DFT results

Compound  Case  Functional  Remark  Result
AlN(0001), with NH2 on three in four of the top Al atoms and NH3 on the rest, carrying the product of RuCpEt(CO)2 → Ru(C5H5)Et(CO)* + CO  reaction Ru(C5H5)Et(CO)* + H2 → RuH(C5H5)(CO)* + C2H6, cell footprint 1.00 nm²  HSE06-D3(BJ)//r2SCAN+rVV10  not checked against measurements; the polar slab has an unscreened field; the precursor's own reaction is doubtful  E(separated products) − E(separated reactants) -1.08 eV
SiOCH, modeled as methylated amorphous SiO2 with 2.8 Si-CH3 and 1.4 OH per nm²  reaction O-H* + Co(iPr-amd)2 → O-Co(iPr-amd)* + HiPr-amd (Co(iPr-amd)2 = bis(N,N'-diisopropylacetamidinato)cobalt) at a full inhibitor layer of (dimethylamino)trimethylsilane (bound by SiMe3(NMe2) + H* → SiC3H9* + C2H7N; 0.7 per nm²), cell footprint 1.45 nm²  r2SCAN+rVV10  not checked against measurements; one patch of a glass that a learned potential made; the slab may have a lower form  E(separated products) − E(separated reactants) 0.39 eV
bare NiSi(010), in the setting Pnma, whose b is the shortest axis  reaction [C4H9S]* + Ru(EtCp)2 → EtCp* + [C4H9S]Ru(EtCp) (Ru(EtCp)2 = bis(ethylcyclopentadienyl)ruthenium) at a full inhibitor layer of butanethiol (bound by BuSH → C4H9S* + H*; 4.4 per nm²), less one molecule per cell,, 1.13 nm² cell  optB88-vdW//r2SCAN+rVV10  not checked against measurements; the reference layer relaxed to a lower form; the slab has a lower form  E(separated products) − E(separated reactants) 2.45 eV
a-HfO2 with a surface OH coverage of 6.7 per nm²  reaction O-H* + MoCl5 → O-MoCl4* + HCl at a full inhibitor layer of acetylacetone (enol) (bound by Hacac + OH* → C5H7O2* + H2O; 3.3 per nm²), cell footprint 1.19 nm²  optB88-vdW//r2SCAN+rVV10  not checked against measurements; a product has no bond to the surface, and might desorb; a surface atom is drawn up, over an unknown barrier; one patch of a glass that a learned potential made  reaction energy to the adsorbed products, relative to the separated reactants -1.26 eV; E(separated products) − E(separated reactants) -1.05 eV
a-Al2O3 with a surface OH coverage of 7.2 per nm²  reaction O-H* + MoO2(acac)2 → O-MoO2(acac)* + Hacac (MoO2(acac)2 = bis(acetylacetonato)dioxomolybdenum) at a full inhibitor layer of (dimethylamino)trimethylsilane (bound by SiMe3(NMe2) + H* → SiC3H9* + C2H7N; 2.7 per nm²), cell footprint 1.11 nm²  optB88-vdW//r2SCAN+rVV10  not checked against measurements; one patch of a glass that a learned potential made; the slab has a lower form  reaction energy to the adsorbed products, relative to the separated reactants -0.88 eV; E(separated products) − E(separated reactants) -0.28 eV
hydroxylated monoclinic ZrO2(-111), with 4.5 bridging OH per nm², carrying the product of Ru(C6H6)(chd) → Ru(C6H6)* + chd  reaction Ru(C6H6)* + H2 → RuH(C6H6·H)*, cell footprint 1.33 nm²  ωB97M-V//r2SCAN+rVV10  not checked against measurements; the path runs on past a lower product  reaction energy to the adsorbed products, relative to the separated reactants -0.08 eV
β-Si3N4(0001) with 6.0 Si-H/nm² and 6.0 NH/nm²  reaction Si-H* + Ru(tmm)(CO)3 → Si-Ru(CO)3(tmm·H)* (Ru(tmm)(CO)3 = tricarbonyl(trimethylenemethane)ruthenium), cell footprint 1.50 nm²  r2SCAN+rVV10  not checked against measurements  reaction energy to the adsorbed products, relative to the separated reactants 0.25 eV
clean platinum (111) surface  reaction [C4H9O3P]H* + Hf(NMe2)4 → [C4H9O3P]Hf(NMe2)3* + HNMe2 (Hf(NMe2)4 = tetrakis(dimethylamido)hafnium) at a full inhibitor layer of butylphosphonic acid (bound by BuPO3H2 → PC4H10O3* + ½ H2; 4.8 per nm²), less one molecule per cell,, cell footprint 1.67 nm²  rev-vdW-DF2//r2SCAN+rVV10  not checked against measurements; the reference layer relaxed to a lower form  reaction energy to the adsorbed products, relative to the separated reactants -2.57 eV; E(separated products) − E(separated reactants) -1.53 eV
Si0.5Ge0.5(100)-(2×1), with one H on each dimer atom  reaction Ge-H* + Ru(EtCp)2 → Ge-Ru(EtCp)* + EtCpH (Ru(EtCp)2 = bis(ethylcyclopentadienyl)ruthenium), 1.22 nm² cell  rev-vdW-DF2//r2SCAN+rVV10  not checked against measurements; one random arrangement of the alloy  reaction energy to the adsorbed products, relative to the separated reactants 0.30 eV; E(separated products) − E(separated reactants) 1.65 eV; overall reaction energy, separated reactants to separated products (annealed surface) 1.56 eV; desorption energy of the gaseous by-product 1.36 eV
clean tungsten (110) surface  reaction SiH2(NEt2)2 → SiH(NEt2)2* + H* (SiH2(NEt2)2 = bis(diethylamino)silane) at a full inhibitor layer of aniline (bound by aniline → C6H6N* + ½ H2; 2.7 per nm²), less one molecule per cell,, cell footprint 1.48 nm²  rev-vdW-DF2//r2SCAN+rVV10  not checked against measurements  reaction energy to the adsorbed products, relative to the separated reactants -2.17 eV
clean ruthenium (0001) surface  reaction [C8H17S]* + RuO4 → [C8H17S]ORuO3* at a full inhibitor layer of 1-octanethiol (bound by OctSH → C8H17S* + ½ H2; 5.7 per nm²), cell footprint 1.57 nm²  optB88-vdW//r2SCAN+rVV10  not checked against measurements; other bonds change too  reaction energy to the adsorbed products, relative to the separated reactants -2.16 eV
clean copper (111) surface  reaction Ru(acac)2(CO)2 → Ru(acac)(CO)2* + acac* (Ru(acac)2(CO)2 = bis(acetylacetonato)dicarbonylruthenium), cell footprint 1.48 nm²  rev-vdW-DF2//r2SCAN+rVV10  not checked against measurements  reaction energy with the products still adsorbed and the surface annealed, referenced to the separated reactants -1.27 eV
wurtzite-phase ZnO(0001) hydroxylated to a coverage of 5.6 bridge-bonded OH per nm²  reaction HfCl4 → HfCl3* + Cl* at a full inhibitor layer of (dimethylamino)trimethylsilane (bound by SiMe3(NMe2) + H* → SiC3H9* + C2H7N; 2.8 per nm²), cell footprint 1.44 nm²  r2SCAN+rVV10  not checked against measurements; a product has no bond to the surface, and might desorb; a surface atom is drawn up, over an unknown barrier; the polar slab has an unscreened field  reaction energy to the adsorbed products, relative to the separated reactants -0.66 eV
GaN(0001) with 0.75 ML OH + 0.25 ML H2O on the surface Ga atoms  reaction MoF6 → MoF5* + F*, cell footprint 1.05 nm²  ωB97M-V//r2SCAN+rVV10  not checked against measurements; other bonds change too; the polar slab has an unscreened field; the slab has a lower form  reaction energy with the products still adsorbed and the surface annealed, referenced to the separated reactants -1.87 eV
Mo(110)-(2×1)-O (0.5 ML, threefold hollow sites)  reaction MoO2Cl2 → MoO2Cl* + Cl* at a full inhibitor layer of butanethiol (bound by BuSH → C4H9S* + ½ H2; 5.0 per nm²), cell footprint 1.82 nm²  optB88-vdW//r2SCAN+rVV10  not checked against measurements; the inhibitors move aside, over an unknown barrier  reaction energy to the adsorbed products, relative to the separated reactants 0.10 eV
clean distorted cubic-phase TaN(100)  reaction hexyne → C6H9* + H* (by C-H scission, on the surface's metal atoms; hexyne = 3-hexyne), cell footprint 1.54 nm²  rev-vdW-DF2//r2SCAN+rVV10  not checked against measurements; a structure isn't fully relaxed; its electronic state is in doubt; the ideal slab's distortion is peculiar to this cell  reaction energy to the adsorbed products, relative to the separated reactants -2.48 eV